AuRh₂Te₄ (space group C2/m) was studied in r2SCAN meta-GGA, where its interband ε2 (3 eV) equals 10 and its interband ε2 (5 eV) equals 7.2. CaPtAu₃ (space group Cmcm) was studied in r2SCAN meta-GGA, where its volume equals 20.2 Å³/atom. Sr₂WO₅ (space group Pnma) was studied in r2SCAN meta-GGA, where its electron density of states mass equals 4.9 m_e, its effective density of conduction states at 300 K equals 2.7e+20 per cm³, its distance to the next conduction band equals 0.00 eV, its hole mass equals 4.1 m_e, its hole density of states mass equals 6.4 m_e and its effective density of valence states at 300 K equals 4e+20 per cm³. Within HSE06 hybrid DFT, CeHBrCl (space group P6₃mc) is found to have a theoretical band gap of 4.17 eV. Within r²SCAN+rVV10, Na3Tm2BiSe6 (space group C2/m) is found to have a distance to the next valence band of 0.11 eV. Within HSE06 hybrid DFT, Sr₁₁Re₄O₂₄ (space group I4₁/a) is found to have a sizes of the largest moments within atomic spheres (Re) of 0.41 μB. Within r²SCAN+rVV10, Ag₂SnAsTe₄ (space group P2/m) is found to have a states at the Fermi level per eV per atom of its element (Te 5p) of 0.21. Fe2CoPt2 (space group C2/m) was studied in r²SCAN with spin–orbit coupling, where its magnetic anisotropy constant equals 4.32 MJ/m³, its magnetic anisotropy energy equals 0.60 meV per magnetic atom, its magnetic anisotropy field equals 7.1 T, its magnetic hardness parameter equals 1.53, its bound on the energy product equals 463 kJ/m³ and its spin magnetisation equals 1.52 T. Within r²SCAN+rVV10, La2InSb (space group Cmcm) is found to have a shear modulus of 27.2 GPa, a Young's modulus of 69.4 GPa, a Poisson ratio of 0.28, a density of 6.24 g/cm³, a hydrostatic bulk modulus of 52.0 GPa and a universal anisotropy index of 1.1. Within r2SCAN meta-GGA, Sc₄Ru₂ZnGa (space group R3̄m) is found to have an electrons per atom (filled shells, Ga 4s) of 1.2, a band centre from the Fermi level (filled shells, Ga 4s) of -6.82 eV, an electrons per atom (filled shells, Ga 4p) of 2.7 and a band centre from the Fermi level (filled shells, Ga 4p) of -2.40 eV. Within r2SCAN meta-GGA, lacunar spinel GaV₄Se₈ (space group F4̄3m) is found to have a bulk over shear modulus of 1.61, a longitudinal sound speed of 4.70 km/s, a transverse sound speed of 2.74 km/s, a mean sound speed of 3.04 km/s, a Debye temperature of 331 K and a minimum lattice thermal conductivity of 0.76 W/(m K). Within r2SCAN meta-GGA, Ti₄ZnAlO₂ (space group P6̄m2) is found to have a quadrupole coupling size (Al) of 13.3 MHz, a highest NQR line (Al) of 3.99 MHz, a field gradient Vzz (O) of -0.50 ×10²¹ V/m², a field gradient's asymmetry (O) of 0.00, a quadrupole coupling size (O) of 0.308 MHz and a highest NQR line (O) of 0.092 MHz. Within HSE06 hybrid DFT, Rb₃MnH₅ (space group I4/mcm) is found to have a theoretical least direct gap of 3.84 eV. Within r2SCAN meta-GGA, Ba₂HgB₂S₆ (space group C2/m) is found to have a distance to the next valence band of 0.26 eV. Within r2SCAN meta-GGA, Mg2Co3P (space group R-3m) is found to have a states at the Fermi level of 0.30 per eV per atom. YRuGe₂ (space group P2₁/m) was studied in r2SCAN meta-GGA, where its shear modulus equals 39.0 GPa, its Young's modulus equals 105 GPa, its Poisson ratio equals 0.35, its density equals 7.22 g/cm³, its hydrostatic bulk modulus equals 117 GPa and its universal anisotropy index equals 2.1. CsTlAgCl₄ (space group Cmcm) was studied in r²SCAN+rVV10, where its plasma frequency equals 1.79 eV, its rms Fermi velocity equals 3.11 ×10⁵ m/s, its resistivity times mean free path equals 54.2 ×10⁻¹⁶ Ω m², its lowest plasma frequency equals 0.31 eV, its highest plasma frequency equals 2.23 eV and its resistivity times mean free path along best axis equals 35.8 ×10⁻¹⁶ Ω m². Within r2SCAN meta-GGA, Sc4Ga2O (space group P21/m) is found to have a mean Bader basin volume (Sc) of 13.1 Å³, a mean Bader basin volume (Ga) of 35.2 Å³ and a mean Bader basin volume (O) of 12.4 Å³. Within r2SCAN meta-GGA, Sc₂IrAu (space group P4/mmm) is found to have a states at the Fermi level per eV per atom of its element (Sc 3d) of 0.49, a states at the Fermi level per eV per atom of its element (Ir 5d) of 0.25 and a states at the Fermi level per eV per atom of its element (Au 5d) of 0.10. MgPt₅Ge (space group P4/mmm) was studied in r2SCAN meta-GGA, where its field gradient Vzz (Mg) equals -0.11 ×10²¹ V/m², its field gradient's asymmetry (Mg) equals 0.00, its quadrupole coupling size (Mg) equals 0.507 MHz, its highest NQR line (Mg) equals 0.152 MHz, its field gradient Vzz (Ge) equals 1.29 ×10²¹ V/m² and its field gradient's asymmetry (Ge) equals 0.00. FrCrTe₂ (space group R3m) was studied in r²SCAN+rVV10 shifted to the HSE06 gap, where its refractive index at 589 nm (across c) equals 3.12 and its refractive index at 589 nm (along c) equals 3.40. Within r²SCAN with spin–orbit coupling, BaIn₂Br₆ (space group R3) is found to have a valence spin splitting of 3 meV and a conduction spin splitting of 0.00 meV. Ti2ON2 (space group P1) was studied in r2SCAN meta-GGA, where its electrons per atom (filled shells, Ti 3d) equals 2.1, its band centre from the valence band top (filled shells, Ti 3d) equals -3.26 eV, its electrons per atom (filled shells, O 2p) equals 4.9, its band centre from the valence band top (filled shells, O 2p) equals -4.00 eV, its electrons per atom (filled shells, N 2p) equals 4.1 and its band centre from the valence band top (filled shells, N 2p) equals -2.53 eV. Li₂Mn₃GaO₈ (space group C2/m) was studied in r²SCAN+U, where its nearest neighbours (Mn–O) equals 1.90 Å, its nearest neighbours (Li–O) equals 1.94 Å and its nearest neighbours (Ga–O) equals 1.98 Å. BaPtF (space group R-3m) was studied in r2SCAN meta-GGA, where its mean electron mass equals 0.38 m_e. LiEu₄(CN₂)₃I₃ (space group P6₃/mmc) was studied in HSE06 hybrid DFT, where its theoretical least direct gap equals 2.23 eV. Er₂Mg (space group I4/mmm) was studied in r2SCAN meta-GGA, where its elastic constant (C11) equals 73.7 GPa, its elastic constant (C12) equals 23.3 GPa, its elastic constant (C13) equals 38.9 GPa, its elastic constant (C33) equals 50.6 GPa, its elastic constant (C44) equals 47.1 GPa and its elastic constant (C66) equals 29.8 GPa. Within r2SCAN meta-GGA, CrCoRh₄Ga₂ (space group P4/mmm) is found to have a log moment slope with log volume of 0.52 and a hydrostatic bulk modulus of 214 GPa. SrLa5Sn3 (space group P63/mcm) was studied in r2SCAN meta-GGA, where its volume equals 32.9 Å³/atom. Sc₆Mg₃O (space group R3̄m) was studied in r2SCAN meta-GGA, where its log moment slope with log volume equals 0.30 and its hydrostatic bulk modulus equals 58.1 GPa. Co₃SnB (space group Pm3̄m) was studied in r2SCAN meta-GGA, where its reflectance (450 nm) equals 40 %, its reflectance (550 nm) equals 51 %, its reflectance (633 nm) equals 51 % and its reflectance (650 nm) equals 53 %. Within r2SCAN meta-GGA, Ag3ScF7 (space group Cm) is found to have a volume of 14.1 Å³/atom.